Computed values

With BEEF-vdW on rev-vdW-DF2 geometries, we obtain for an ordered monolayer of the phosphonic acid C2H7O3P (R-PO(OH)2 → RPO3H* + H*, R = ethyl, H* on a surface anion) on bare α-Al2O3(0001) (3.41 molecules per nm², 2 per cell) (remark: not checked against measurements; protons moved, so the layer isn't quite the equation's product; includes a rearrangement of the surface) a reaction energy per molecule (from the uncoated surface and the gas, negative if favourable) of -3.39 eV.

Calculations on the gas-phase dissociative ionization e⁻ + SnFI3 → SnFI2⁺ + I + 2 e⁻ with r²SCAN-D4//ωB97X-D3(BJ) (remark: not checked against measurements) yield a thermochemical threshold energy at 0 K of 10.51 eV.

Calculations on surface-bound Pt(CO)<sub>2</sub> on PtSi (011) in the b < a < c axis setting, Si-terminated with rev-vdW-DF2 yield a shortest bond from adsorbate Pt to surface Si of 2.39 Å, a shortest bond from adsorbate Pt to surface Pt of 2.91 Å, a longest Pt-C bond length within the adsorbate of 1.93 Å and a C-O bond length within the adsorbate of 1.15 Å.

With r²SCAN with a full core hole, we obtain for an O atom (neighbours In at 2.08 Å (which has 6 O), In at 2.12 Å (5 O), In at 2.13 Å (5 O)) in In-Ga-Zn oxide (amorphous, 4:1:1 metal atomic ratio) (sample 3, generated by quenching, no defect introduced, smeared by 1 eV, energy axis anchored to the peak position measured for ZnO) (remark: not checked against measurements; a learned potential made the glass) a peak cross-section of the O K-edge absorption (1st of 3 peaks) of 1.00 Mb, a peak cross-section of the O K-edge absorption (2nd of 3 peaks) of 0.68 Mb and a peak cross-section of the O K-edge absorption (3rd of 3 peaks) of 0.41 Mb.

With ωB97M-V//ωB97X-D3(BJ), we obtain for the gas-phase dissociation CH3CO → CH2=C=O + H (parent molecule: acetyl radical) (remark: not checked against measurements) a bond dissociation energy at 0 K of 1.76 eV.

Calculations on a shorted capacitor of wurtzite Al0.67Sc0.33N (0001) between Pt(111) electrodes (8 cation planes thick, ordered alloy with zigzag chains of the rarer cation, fcc Pt strained to fit the film, abrupt single-domain model, with 1/3 H added for each outermost cation at its top interface, polarized away from the top interface, at the interface that the polarization points toward) with r²SCAN+rVV10 (remark: not checked against measurements) yield an areal density of contacts from the film's Al to the electrode's Pt of 7.2 per nm², a shortest length of contacts from the film's Al to the electrode's Pt of 2.52 Å, a mean length of contacts from the film's Al to the electrode's Pt of 2.53 Å, an areal density of contacts from the film's Sc to the electrode's Pt of 14.5 per nm², a shortest length of contacts from the film's Sc to the electrode's Pt of 2.69 Å and a mean length of contacts from the film's Sc to the electrode's Pt of 3.13 Å.

With RPBE//rev-vdW-DF2, we obtain for the SiCl<sub>2</sub>CH<sub>3</sub>* fragmentation step giving CH<sub>3</sub>* + SiCl<sub>2</sub>* on a NiSi(111) slab with an Ni/Si mixed termination (remark: not checked against measurements) a reaction energy (each species adsorbed separately) of -0.39 eV.

Calculations on the initial uptake of MoCl5 after the inhibitor iodoethane (100 Pa; a full layer wherever it stays) on bare W(110) versus amorphous Si3N4 with 4.3 NH2 and 4.3 NH per nm² (precursor at 10 Pa) with transition-state theory on rev-vdW-DF2//r²SCAN+rVV10 (no better than guessing on published processes) (remark: this method missed its lab check on sticking probabilities; first steps on ideal surfaces, not a film's selectivity; one patch of a glass that a learned potential made; the slab has a lower form; this approach missed its lab check on selectivity; uptake on Si3N4 may be too high; uptake on W(110) is rough) yield a log10 of the uptake rate on W(110) over that on Si3N4 (250 °C) of 0.0.